Crystal; Symmetry; System; Method; Work function Φ [eV]
CoPd2Ni5; Immm; (001) surface, 7.5 Å film; DFT (r2SCAN); 4.50
Hf4ZnAlN2(11-20); P-6m2, hexagonal; slab thickness = 4.8 Å; DFT-PBEsol; 3.63
Pt2PdGe4(10-11); R-3m, rhombohedral; slab thickness = 10.2 Å; DFT (r2SCAN); 4.77
AuZn5; P-62m; (10-10) surface, 4.1 Å film; DFT (r2SCAN); 4.11
RhPt2Pd8; C2/m; (110) surface, 11.2 Å film; hybrid DFT (HSE06); 5.05
Hf3PtAl3Ge2(10-10); P-62m, hexagonal; slab thickness = 5.9 Å; DFT-PBEsol; 3.62
PtAgCu5Al(11-20); R3m, rhombohedral; slab thickness = 8.3 Å; DFT (r2SCAN); 4.79
USbSe(1 0 0); P4/nmm, tetragonal; slab thickness = 10.2 Å; DFT (LDA); 4.09